Calculated properties

At the HSE06 hybrid DFT level, the (001) surface of Sr2PdIn2 (C2/m) (11.0 Å film) (remark: doubtful: it includes the strain energy of another functional's geometry) shows a specific surface energy of 0.64 J/m^2.
According to SevenNet-0 (machine-learned potential), the (001) face of TaRh (P4/nmm, tetragonal) (17.9 Å thick layer) has a specific surface energy of 2.84 J/m^2.
At the HISS level, the (101) surface of PdAgSn4 (P4/mmm) (15.1 Å film) (remark: doubtful: it includes the strain energy of another functional's geometry) shows a specific surface energy of 0.54 J/m^2.
According to HSE06 hybrid DFT, the (100) surface of MgMnSi (P4/nmm) (3.8 Å film) (remark: doubtful: it includes the strain energy of another functional's geometry) has a specific surface energy of 1.17 J/m^2.
At the PET-OMAD-S (machine-learned potential) level, the (110) face of Hf₂ZnIn (P4/mmm, tetragonal) (6.4 Å thick layer) shows a specific surface energy of 1.62 J/m^2.
At the r2SCAN meta-GGA level, the (110) face of B2 VTc (4.2 Å thick layer) shows a specific surface energy of 3.06 J/m^2.
At the r2SCAN+SOC level, the (010) surface of Ag2CdSiS3Te (Cm) (3.9 Å film) (remark: doubtful: it includes the strain energy of another functional's geometry) shows a specific surface energy of 0.40 J/m^2.
At the r2SCAN meta-GGA level, the (010) surface of Pt2GeBi (Pbcm) (7.3 Å film) (remark: doubtful: it includes the strain energy of another functional's geometry) shows a specific surface energy of 0.72 J/m^2.
According to DFT-LDA, the (001) face of ScAgTe₂ (P4̄2₁m, tetragonal) (18.2 Å thick layer) (remark: doubtful: it includes the strain energy of another functional's geometry) has a specific surface energy of 0.43 J/m^2.
According to DFT (PBEsol), the (101̄0) face of Y₃PtIn₅ (P6̄2m, hexagonal) (6.4 Å thick layer) has a specific surface energy of 1.15 J/m^2.
At the rev-vdW-DF2 level, the (100) face of Ti₄Al (Imma, orthorhombic) (4.4 Å thick layer) (remark: doubtful: it includes the strain energy of another functional's geometry) shows a specific surface energy of 2.01 J/m^2.
According to MS-B86bl, the (101) face of Hf₂Ge (I4/mcm, tetragonal) (8.2 Å thick layer) (remark: doubtful: it includes the strain energy of another functional's geometry) has a specific surface energy of 2.08 J/m^2.
According to r2SCAN+rVV10, the (101) face of LaRhNiSnAs (P4/nmm, tetragonal) (11.9 Å thick layer) (remark: doubtful: it includes the strain energy of another functional's geometry) has a specific surface energy of 1.28 J/m^2.
According to PET-OMat-S (machine-learned potential), the (101) face of BaSr₂In₃ (P4/mmm, tetragonal) (7.7 Å thick layer) has a specific surface energy of 0.53 J/m^2.
According to DFT (PBEsol), the (010) surface of Bi3TeSe3 (P21/m) (4.0 Å film) has a specific surface energy of 0.24 J/m^2.
At the PET-OMat-S (machine-learned potential) level, the (001) surface of GdRu2B2 (Fddd) (9.7 Å film) shows a specific surface energy of 2.37 J/m^2.
At the HSE06 hybrid DFT level, the (100) face of Au₆Cu₃Ga₂ (P1̄, triclinic) (9.1 Å thick layer) (remark: doubtful: it includes the strain energy of another functional's geometry) shows a specific surface energy of 1.01 J/m^2.
At the PET-OMat-S (machine-learned potential) level, the (100) face of CaZn₂Al₂ (I4/mmm, tetragonal) (6.1 Å thick layer) shows a specific surface energy of 0.91 J/m^2.
At the DFT (PBEsol) level, the (010) surface of SnSi8C (Cm) (7.4 Å film) shows a specific surface energy of 1.21 J/m^2.
According to r2SCAN+rVV10, the (001) face of Ta₂Mn (I4/mmm, tetragonal) (14.5 Å thick layer) has a specific surface energy of 3.66 J/m^2.
According to r2SCAN meta-GGA, the (112̄0) face of NbIrCo (P6₃/mmc, hexagonal) (8.4 Å thick layer) has a specific surface energy of 2.52 J/m^2.
According to r2SCAN meta-GGA, the (100) face of Y₈IrZn₂ (C2/m, monoclinic) (8.4 Å thick layer) has a specific surface energy of 1.23 J/m^2.
According to HISS, the (100) face of Ta₅W (Cmmm, orthorhombic) (13.8 Å thick layer) (remark: doubtful: it includes the strain energy of another functional's geometry) has a specific surface energy of 3.03 J/m^2.
At the optB88-vdW level, the (100) surface of IrIn5 (I4/mcm) (3.5 Å film) (remark: doubtful: it includes the strain energy of another functional's geometry) shows a specific surface energy of 0.76 J/m^2.